First-principles data

Formula, Space group, Case, Theory, Remark, Result
TaMnIrNi, Pmmm, -, PBEsol, doubtful, "magnetocrystalline anisotropy per atom (positive favours an easy axis over an easy plane) -0.252 meV atom⁻¹; volumetric magnetocrystalline anisotropy Kmc (positive for easy axis, negative for easy plane) -3.068 MJ/m³"
TaAg5, P4/mmm, -, PBEsol, -, calculated energy band gap 0.0 eV
Y4Ag3Zn, P4/mmm, +1% biaxial strain in the (001) plane, r2SCAN, -, strain component in the direction normal to (001) -1.056 %
ZrTi7Au2Ag2, I4mm, +0.75% biaxial strain in the (001) plane, vdW-DF-cx, -, DOS within ~0.4 eV of EF 0.775 states/eV per atom